DFT results

## oxygen vacancy containing two hydrogen atoms, low-density amorphous InGaZnO4, 4.75 g/cc, site average
HSE06 (relaxed in HSE06) + transition-state theory with r2SCAN prefactors results
remark: a learned potential made the glass; not checked against measurements; a larger cell would probably lower r2SCAN's barrier at some sites
log₁₀(k/s⁻¹), 2 M–H → H2 via the lowest barrier, charge state 0, 100 °C: -5.3
log₁₀(k/s⁻¹), 2 M–H → H2 via the lowest barrier, charge state 0, 250 °C: 0.0
log₁₀(k/s⁻¹), 2 M–H → H2 via the lowest barrier, charge state 0, 400 °C: 3.0